Formula, Symmetry, Case, Functional, Remark, Result
Ta2W2Mo, I4mm, -, MS-B86bl, -, density of states within about 0.2 eV of the Fermi level 0.502 states/eV per atom
Au3Ca2Si, R-3m, keeping the Ca2Pd3Si lattice, r2SCAN, -, density of states within about 0.2 eV of the Fermi level 0.328 states/eV per atom
LuCoSi, P4/nmm, -, PBEsol, -, density of states within about 0.2 eV of the Fermi level 0.759 states/eV per atom
Hf4InNb4Zn, Cmmm, -, HSE06, -, density of states within about 0.2 eV of the Fermi level 0.802 states/eV per atom
Al2CuTi, R3m, -, HSE06, -, density of states within about 0.2 eV of the Fermi level 0.312 states/eV per atom
Ta4NiAl, I422, -, LDA, -, density of states within about 0.2 eV of the Fermi level 0.940 states/eV per atom
CoPt2Ni, P4/mmm, -, HSE06, "doubtful: the run may have ended in a false, metastable or unconverged electronic or spin state", density of states within about 0.2 eV of the Fermi level 0.419 states/eV per atom; spin polarisation near the Fermi level -55.25 %; largest spin moment on one atom 2.425 μB
antiperovskite AlCTi3, -, biaxially strained by +1.2% in the (001) plane, TPSS, -, "density of states within about 0.2 eV of the Fermi level 0.614 states/eV per atom; energy relative to the unstrained cell 3.930 meV/atom; mean in-plane stress, positive in tension 4.298 GPa"
TiMoN, P4/nmm, -, rVV10, -, density of states within about 0.2 eV of the Fermi level 0.667 states/eV per atom
CuAg3Zn4, P4/mmm, -, HISS+SOC, -, density of states within about 0.2 eV of the Fermi level 0.207 states/eV per atom
Ba2O6SnTa, Fm-3m, -, r2SCAN, -, density of states within about 0.2 eV of the Fermi level 0.195 states/eV per atom
niobium trialuminide, P4/mmm, -, HISS, -, density of states within about 0.2 eV of the Fermi level 0.309 states/eV per atom; mean Fermi velocity 7.778 10⁵ m/s
Al3In2P3Sb2, R3m, keeping the Ga2Al3P3Sb2 lattice, r2SCAN+rVV10+SOC, -, density of states within about 0.2 eV of the Fermi level 0.069 states/eV per atom
Hf4N4Zr, I4/m, -, TM, -, density of states within about 0.2 eV of the Fermi level 0.419 states/eV per atom
AuRhZr, I4mm, -, PBEsol, -, density of states within about 0.2 eV of the Fermi level 0.649 states/eV per atom; mean Fermi velocity 2.961 10⁵ m/s; elastic constant C11 193.6 GPa; elastic constant C12 208.0 GPa; elastic constant C13 134.2 GPa; elastic constant C33 263.6 GPa
MgPtZn, Pm, -, r2SCAN, -, density of states within about 0.2 eV of the Fermi level 0.287 states/eV per atom
InSTl, Cmcm, keeping the KInS lattice, PBEsol, -, density of states within about 0.2 eV of the Fermi level 0.122 states/eV per atom
Ge2Si2TiV, C2, -, PBEsol, -, "density of states within about 0.2 eV of the Fermi level 0.364 states/eV per atom; Drude plasma energy (mean over directions) 3.699 eV; resistivity times mean free path, ρλ (mean over directions) 19.69 10⁻¹⁶ Ω m²"
MoNb3Ta2, Amm2, -, LDA, -, density of states within about 0.2 eV of the Fermi level 1.144 states/eV per atom
plutonium trichloride, P6_3/m, biaxially strained by +3% in the (0001) plane, PBEsol+SOC, doubtful, density of states within about 0.2 eV of the Fermi level 2.027 states/eV per atom
CPbSi6, P-42m, -, r2SCAN, -, density of states within about 0.2 eV of the Fermi level 0.137 states/eV per atom
CaLaPd2As2, P-3m1, "+3.6% uniaxial strain along [11-20], other dimensions held", HSE12s+SOC, -, "density of states within about 0.2 eV of the Fermi level 0.236 states/eV per atom; energy relative to the unstrained cell 14.06 meV/atom; uniaxial stress, positive in tension 5.557 GPa"
InRh2Ta2, I4/mmm, -, r2SCAN, -, "density of states within about 0.2 eV of the Fermi level 0.675 states/eV per atom; Drude plasma energy (mean over directions) 3.656 eV; Drude plasma energy (in the basal plane) 3.498 eV; Drude plasma energy (along c) 3.954 eV; resistivity times mean free path, ρλ (mean over directions) 13.88 10⁻¹⁶ Ω m²; resistivity times mean free path, ρλ (in the basal plane) 15.37 10⁻¹⁶ Ω m²"
C2Ge2SnTa5, R3m, -, r2SCAN, -, density of states within about 0.2 eV of the Fermi level 0.629 states/eV per atom
SrHg3Ga, I4mm, -1.5% uniaxial strain along [100], HSEsol, -, "density of states within about 0.2 eV of the Fermi level 0.353 states/eV per atom; energy relative to the unstrained cell 1.141 meV/atom; uniaxial stress, positive in tension -0.916 GPa"
Cu8Ga, I4/mmm, keeping the Pd8Ga lattice, PBEsol, doubtful, density of states within about 0.2 eV of the Fermi level 0.371 states/eV per atom
HfMg2Ta, P4/mmm, -, HSE06, -, density of states within about 0.2 eV of the Fermi level 0.734 states/eV per atom; mean Fermi velocity 3.914 10⁵ m/s
LaZn2Al2, I4/mmm, -, LDA, -, density of states within about 0.2 eV of the Fermi level 0.307 states/eV per atom
Al4LaY, F-43m, keeping the YScAl4 lattice, AM05+U, -, density of states within about 0.2 eV of the Fermi level 0.650 states/eV per atom
white tin (tin), -, -, LDA, -, "density of states within about 0.2 eV of the Fermi level 0.488 states/eV per atom; mean Fermi velocity 12.38 10⁵ m/s; Drude plasma energy (mean over directions) 9.223 eV; Drude plasma energy (in the basal plane) 9.505 eV; Drude plasma energy (along c) 8.630 eV; resistivity times mean free path, ρλ (mean over directions) 8.249 10⁻¹⁶ Ω m²"
Ru3TaTiW, P3m1, -, SOGGA, -, density of states within about 0.2 eV of the Fermi level 1.213 states/eV per atom
InIr2SiSr2, P4mm, -, rev-vdW-DF2, -, density of states within about 0.2 eV of the Fermi level 0.482 states/eV per atom